Computed values

According to HSE06 hybrid DFT, YAuSe2 [R-3m] (on the lattice of YAuS2) has a calculated smallest valence-to-conduction band gap at the same k-point of 3.221 eV.
According to r2SCAN meta-GGA, NaGaI4 [I-4] has a calculated smallest valence-to-conduction band gap at the same k-point of 3.421 eV.
According to PBE0-1/3+SOC, K<sub>2</sub>PtO<sub>2</sub> [Cmc2<sub>1</sub>, no. 36] has a calculated smallest valence-to-conduction band gap at the same k-point of 5.247 eV.
At the LAK level, Li2InO2F [P-3m1] shows a calculated smallest valence-to-conduction band gap at the same k-point of 3.864 eV.
At the HSE06 hybrid DFT level, GaAl<sub>5</sub>As<sub>6</sub> [C222, no. 21] (constrained to the GaAl<sub>5</sub>P<sub>6</sub> lattice) shows a calculated smallest valence-to-conduction band gap at the same k-point of 1.921 eV.
At the r2SCAN+D3(BJ) level, Cs<sub>2</sub>RbI<sub>3</sub> [P-3m1, no. 164] shows a calculated smallest valence-to-conduction band gap at the same k-point of 4.422 eV.
At the DFT (PBEsol) level, Mg<sub>3</sub>CdZn<sub>4</sub>Se<sub>8</sub> [P3m1, no. 156] shows a calculated smallest valence-to-conduction band gap at the same k-point of 1.016 eV.
According to HSE06 hybrid DFT, KTl<sub>2</sub>AlF<sub>6</sub> [Fm-3m, no. 225] has a calculated smallest valence-to-conduction band gap at the same k-point of 5.891 eV.
At the LC-ωPBE level, ScTl<sub>2</sub>InCl<sub>6</sub> [R3, no. 146] (under uniaxial strain of -3% in the [1-100] direction) shows a calculated smallest valence-to-conduction band gap at the same k-point of 8.477 eV.
According to optB88-vdW, isokite (CaMgPO<sub>4</sub>F) (sheared by +3.38% between the [100] and [010] axes) has a calculated smallest valence-to-conduction band gap at the same k-point of 5.927 eV.
According to DD-RSH-CAM, Sr<sub>2</sub>IrH<sub>5</sub> [I4mm, no. 107] (under uniaxial strain of +2.4% in the [001] direction) has a calculated smallest valence-to-conduction band gap at the same k-point of 1.691 eV.
At the evGW0@r2SCAN level, Ag<sub>2</sub>Ga<sub>2</sub>TeSe<sub>3</sub> [C2, no. 5] shows a calculated smallest valence-to-conduction band gap at the same k-point of 1.320 eV.
At the r2SCAN0 level, W3MoS3Se5 [P3m1] (at 3 GPa) shows a calculated smallest valence-to-conduction band gap at the same k-point of 2.014 eV.
According to HSE06 hybrid DFT, ordered Ge<sub>0.5</sub>Si<sub>0.5</sub>O<sub>2</sub> [P2<sub>1</sub>/c, no. 14] has a calculated smallest valence-to-conduction band gap at the same k-point of 5.218 eV.
At the B3PW91 level, Cs<sub>2</sub>AgYCl<sub>6</sub> [Fm-3m, no. 225] (constrained to the Cs<sub>2</sub>AgSbCl<sub>6</sub> lattice) shows a calculated smallest valence-to-conduction band gap at the same k-point of 6.084 eV.
At the vdW-DF-C09 level, TiW<sub>2</sub>O<sub>8</sub> [P-3m1, no. 164] shows a calculated smallest valence-to-conduction band gap at the same k-point of 2.582 eV.
At the B1WC level, As<sub>2</sub>SSe<sub>2</sub> [R-3m, no. 166] shows a calculated smallest valence-to-conduction band gap at the same k-point of 1.018 eV.
According to SCAN+rVV10, 1T-TiS2 [P-3m1] has a calculated smallest valence-to-conduction band gap at the same k-point of 0.651 eV.
According to ωB97X, AgPN2 [I-42d] has a calculated smallest valence-to-conduction band gap at the same k-point of 9.341 eV.
According to GFN1-xTB (tight binding), ordered Ge<sub>0.25</sub>Si<sub>0.75</sub>C [P-4m2, no. 115] (under uniaxial strain of -3% in the [001] direction) has a calculated smallest valence-to-conduction band gap at the same k-point of 2.251 eV.
At the HSE06 hybrid DFT level, BaAu2SiSe4 [I222] shows a calculated smallest valence-to-conduction band gap at the same k-point of 1.783 eV.
At the r2SCAN meta-GGA level, SrPbSeO6 [P312] shows a calculated smallest valence-to-conduction band gap at the same k-point of 2.154 eV.
At the TASK level, Al3PSb2 [P3m1] shows a calculated smallest valence-to-conduction band gap at the same k-point of 1.204 eV.
At the GW (G0W0@HSE06) level, tetragonal PTO [P4mm, no. 99] (+2% equibiaxial strain in (110)) shows a calculated smallest valence-to-conduction band gap at the same k-point of 4.323 eV.